DFT results

With HSE06-D3(BJ)//r²SCAN+rVV10, we obtain for the reaction Hf* + 4 F* + 4 SiI4(g) → HfI4(g) + 4 SiFI3(g) at the added Hf atom (originally bonded to 6 F) on HfF4(100) carrying one additional HfF4 formula unit (1.52 nm^2 surface supercell) (remark: r2SCAN+rVV10 missed its lab check on which materials etch) an overall reaction energy per removed atom of 1.02 eV.

With HSE06-D3(BJ)//r²SCAN+rVV10, we obtain for the reaction Li* + F* + Htfac(g) → Li vacancy + Li(tfac)(g) + HF(g) (tfac = trifluoroacetylacetonate) at a top Li atom (originally bonded to 5 F) on (100) LiF surface (1.18 nm^2 surface supercell) (remark: r2SCAN+rVV10 missed its lab check on which materials etch) an overall reaction energy per removed atom of 3.30 eV.

Calculations on the reaction Al* + 3 F* + 3 SiBr4(g) → Al vacancy + AlBr3(g) + 3 SiFBr3(g) at a top Al atom (originally bonded to 6 F) on α-AlF3(01-12) at its sixfold-coordinated site (1.92 nm^2 surface supercell) with r²SCAN+rVV10 (remark: this method missed its lab check on which materials etch) yield an overall reaction energy per removed atom of 4.78 eV.

Calculations on the reaction Y* + 3 F* + 2 CO(g) → Y vacancy + YF3(CO)2(g) at a top Y atom (originally bonded to 3 O and 3 F) on fluorinated bixbyite Y2O3(111), F areal density 3.1 × 10¹⁴ cm⁻² (1.94 nm^2 surface supercell) with r²SCAN+rVV10 (remark: not checked against measurements) yield an overall reaction energy per removed atom of 7.73 eV.

Calculations on the etch reaction ZrF4(s) + 4 CH3COOH(g) → Zr(CH3COO)4(g) + 4 HF(g) of bulk crystalline ZrF4 (C2/c) with RPBE//r²SCAN+rVV10 (remark: only r2SCAN+rVV10 has a lab check's verdict) yield an overall reaction energy per removed atom of 1.91 eV.

With HSE06-D3(BJ)//r²SCAN+rVV10, we obtain for the etch reaction BaF2(s) + HCOOH(g) → BaF(HCOO)(g) + HF(g) of bulk crystalline BaF2 (Fm-3m) (remark: only r2SCAN+rVV10 has a lab check's verdict) an overall reaction energy per removed atom of 3.74 eV.

Calculations on the reaction Mg* + 2 F* + Hacnac(g) → Mg vacancy + MgF(acnac)(g) + HF(g) (acnac = 4-iminopent-2-en-2-olate) at a top Mg atom (originally bonded to 5 F) on (110) MgF2 surface (1.58 nm^2 surface supercell) with RPBE//r²SCAN+rVV10 (remark: r2SCAN+rVV10 missed its lab check on which materials etch) yield an overall reaction energy per removed atom of 3.91 eV.

With ωB97M-V//r²SCAN+rVV10, we obtain for the reaction Hf* + 4 F* + 2 NMe3(g) → Hf vacancy + HfF4(NMe3)2(g) at a top Hf atom (originally bonded to 6 F; already out on the surface, 6.3 Å from its lattice site) on F-covered monoclinic HfO2(-111), 18.3 F atoms/nm² (1.31 nm² supercell with the surface rebuilt) (remark: not checked against measurements; the surface has many rebuilt forms, and lower ones may exist; the surface is metastable, as it has a lower form) an overall reaction energy per removed atom of 0.28 eV.

Calculations on the reaction La* + 3 Cl* + 3 Hacnac(g) → La vacancy + La(acnac)3(g) + 3 HCl(g) (acnac = 4-iminopent-2-en-2-olate) at a top La atom (originally bonded to 8 Cl) on (10-10) LaCl3 surface (1.96 nm^2 surface supercell) with r²SCAN+rVV10 (remark: this method missed its lab check on which materials etch) yield an overall reaction energy per removed atom of 5.29 eV.

With r²SCAN+rVV10, we obtain for the reaction Y* + 3 F* + 3 SiI4(g) → Y vacancy + YI3(g) + 3 SiFI3(g) at a top Y atom (originally bonded to 8 F) on (010) YF3 surface (1.66 nm^2 surface supercell) (remark: this method missed its lab check on which materials etch) an overall reaction energy per removed atom of 5.10 eV.

Calculations on the reaction Pd* + 2 Cl* + PEt3(g) → Pd vacancy + PdCl2(PEt3)(g) at a top Pd atom (originally bonded to 4 Cl) on α-PdCl2(110) (1.55 nm² cell) with HSE06-D3(BJ)//r²SCAN+rVV10 (remark: not checked against measurements) yield an overall reaction energy per removed atom of 2.17 eV.

With HSE06-D3(BJ)//r²SCAN+rVV10, we obtain for the reaction Sn* + 4 F* + 3 HI(g) → Sn vacancy + SnFI3(g) + 3 HF(g) at a top Sn atom (originally bonded to 5 O and 1 F) on SnO2(110) (rutile, fluorinated, F coverage 9.3 nm⁻²) (1.29 nm^2 surface supercell) (remark: r2SCAN+rVV10 missed its lab check on which materials etch; sensitive to the slab's thickness) an overall reaction energy per removed atom of 3.36 eV.

With ωB97M-V//r²SCAN+rVV10, we obtain for the etch reaction CoCl2(s) + 2 Hdmae(g) → Co(dmae)2(g) + 2 HCl(g) (dmae = 2-dimethylaminoethoxide) of bulk crystalline CoCl2 (R-3m) (remark: only r2SCAN+rVV10 has a lab check's verdict) an overall reaction energy per removed atom of 2.43 eV.

With RPBE//r²SCAN+rVV10, we obtain for the etch reaction GaF3(s) + 3 H2(g) → GaH3(g) + 3 HF(g) of bulk crystalline GaF3 (R-3c) (remark: only r2SCAN+rVV10 has a lab check's verdict) an overall reaction energy per removed atom of 2.79 eV.

With r²SCAN+rVV10, we obtain for the reaction Zn* + 2 F* + 2 PMe3(g) → Zn vacancy + ZnF2(PMe3)2(g) at a top Zn atom (originally bonded to 5 F) on (110) ZnF2 surface (1.65 nm^2 surface supercell) (remark: not checked against measurements) an overall reaction energy per removed atom of 1.90 eV.

With rev-vdW-DF2//r²SCAN+rVV10, we obtain for the reaction Co* + 2 F* + CH4(g) → Co vacancy + CoF(CH3)(g) + HF(g) at a top Co atom (originally bonded to 5 F) on CoF2(110) (1.25 nm² cell) (remark: r2SCAN+rVV10 missed its lab check on which materials etch; its electronic state is in doubt) an overall reaction energy per removed atom of 4.67 eV.

Calculations on the etch reaction ScF3(s) + 2 CF3COOH(g) → ScF(CF3COO)2(g) + 2 HF(g) of bulk ScF3 (Pm-3m) with RPBE//r²SCAN+rVV10 (remark: only r2SCAN+rVV10 has a lab check's verdict) yield an overall reaction energy per removed atom of 2.38 eV.

With ωB97M-V//r²SCAN+rVV10, we obtain for the reaction Sn* + 4 F* + 3 Zn(C2H5)2(g) → Sn vacancy + SnF(C2H5)3(g) + 3 ZnF(C2H5)(g) at a top Sn atom (originally bonded to 6 F) on (001) SnF4 surface (1.65 nm^2 surface supercell) (remark: r2SCAN+rVV10 missed its lab check on which materials etch) an overall reaction energy per removed atom of 2.47 eV.

With RPBE//r²SCAN+rVV10, we obtain for the etch reaction TiO2(s) + 4 Htfac(g) → Ti(tfac)4(g) + 2 H2O(g) (tfac = trifluoroacetylacetonate) of bulk crystalline TiO2 (I41/amd) (remark: only r2SCAN+rVV10 has a lab check's verdict) an overall reaction energy per removed atom of 1.15 eV.

Calculations on the reaction In* + 3 F* + CH3CN(g) → In vacancy + InF3(CH3CN)(g) at a top In atom (originally bonded to 6 F) on InF3(01-12) (1.17 nm² cell) with r²SCAN+rVV10 (remark: not checked against measurements) yield an overall reaction energy per removed atom of 3.89 eV.

With HSE06-D3(BJ)//r²SCAN+rVV10, we obtain for the etch reaction 1/2 Ga2O3(s) + 3 HCl(g) + NMe3(g) → GaCl3(NMe3)(g) + 1.5 H2O(g) of bulk crystalline Ga2O3 (C2/m) (remark: only r2SCAN+rVV10 has a lab check's verdict) an overall reaction energy per removed atom of -1.78 eV.

With RPBE//r²SCAN+rVV10, we obtain for the etch reaction CuI(s) + CH4(g) → Cu(CH3)(g) + HI(g) of bulk crystalline CuI (F-43m) (remark: only r2SCAN+rVV10 has a lab check's verdict) an overall reaction energy per removed atom of 3.12 eV.

With RPBE//r²SCAN+rVV10, we obtain for the etch reaction CuCl(s) + TMEDA(g) → CuCl(TMEDA)(g) (TMEDA = tetramethylethylenediamine) of bulk crystalline CuCl (F-43m) (remark: only r2SCAN+rVV10 has a lab check's verdict) an overall reaction energy per removed atom of -0.19 eV.

Calculations on the etch reaction AgCl(s) + HBr(g) → AgBr(g) + HCl(g) of bulk crystalline AgCl (Fm-3m) with r²SCAN+rVV10 yield an overall reaction energy per removed atom of 2.20 eV.